Computed values

GGA-PBEsol predicts that the (100) surface plane of SnIn$_2$Rh$_2$ (P4/mbm, no. 127) (3.5 Å film) has a DOS within ~0.2 eV of E$_F$ of 0.814 states/eV per atom. SevenNet-l3i5 (machine-learned potential) predicts that Ni$_5$PdMn$_4$ (Pmmm, no. 47) (remark: doubtful: it relaxed to a cell whose proportions differ from the given one's by over 8%) has a volume of 12.3 Å^3/atom. HSE12s+SOC predicts that the (100) surface plane of Mo$_3$Ti$_2$Si$_4$ (P2$_1$/c, no. 14) (12.3 Å film) has a work function Φ of 4.71 eV. r2SCAN+rVV10 predicts that a neutral vacancy on the calcium sublattice in Ir$_3$Ca$_2$Si (R$\bar{3}$m, no. 166) (24-atom cell, from the pure elements) has a formation enthalpy of 3.24 eV. GGA-PBEsol predicts that Sc2O (P-3m1) has a DOS within ~0.2 eV of E$_F$ of 0.886 states/eV per atom and a Fermi-surface average of v$_F$ of 2.459 10⁵ m/s. LDA predicts that Zr substituting for Ag in AgBC4N4 (P-43m) (1 in 4) has a net μ$_{spin}$ per cell of 1 μ_B and a max. atomic spin moment m$_s$ of 0.483 μ_B. PET-MAD-S 1.6 (machine-learned potential) gives the (100) surface of Fr2RbNbTe4 (I-42m) (9.2 Å film) (remark: doubtful: the cells may differ in a second way, such as a distortion that only some of them made, so their differences needn't come from the stated change) a surface energy per unit area of 0.14 J m-2. GGA-PBEsol gives Ga$_6$CoBa (P4/mmm, no. 123) an elastic stiffness coefficient c$_{33}$ of 124.6 GPa, an elastic stiffness coefficient c$_{44}$ of 37.19 GPa and a ν (Hill average) of 0.276. MACE-MPA-0 (machine-learned potential) predicts that InPt$_2$Ba (P6$_3$/mmc, no. 194) has a volume of 26.2 Å^3/atom. GGA-PBEsol gives a neutral Cu interstitial in MnCr2GeS6 (R3) (30-atom cell) (remark: doubtful: the moment doesn't fit the electron count, so bands are partly filled on this k-mesh) a DOS within ~0.4 eV of E$_F$ of 0.480 states/eV per atom, a spin polarization near the Fermi level of -54.18 %, a net μ$_{spin}$ per cell of 20.25 μ_B and a max. atomic spin moment m$_s$ of 2.439 μ_B. GGA-PBEsol gives As substituting for Ge in Y5Ge3 (P63/mcm) (1 in 12) a DOS within ~0.4 eV of E$_F$ of 0.660 states/eV per atom. r²SCAN gives PtSnO$_4$ (I4$_1$md, no. 109) a lattice parameter along the a axis of 6.564 Å and a lattice parameter c of 6.400 Å. MS-B86bl gives a scandium dopant on a chromium site (12-fold site) in Cr$_{23}$C$_6$ (Fm$\bar{3}$m, no. 225) (1 in 23) a ΔE$_{sub}$ of 0.27 eV. HSE gives a silicon dopant on a carbon site in Ti$_3$C$_2$As (P6$_3$/mmc, no. 194) (1 in 16) a DOS within ~0.4 eV of E$_F$ of 0.345 states/eV per atom. BEEF-vdW predicts that In4AlN2As3 (R3m) has a DOS within ~0.2 eV of E$_F$ of 0.134 states/eV per atom. MACE-MPA-0 (machine-learned potential) predicts that Zn$_5$ScLu$_5$Si (Cmm2, no. 35) has a K$_0$ of 67 GPa.